Cs2VCl6 [I4/mmm, tetragonal] by r2SCAN+U+rVV10 => hole effective mass in the ab plane 5.2 mₑ, mh* (∥ c) 7.1 mₑ
Tl2CdUS4 [P2/m] by r2SCAN+rVV10 => mh* along b 0.71 mₑ, hole mass along an axis tilted 4° from [101] 14 mₑ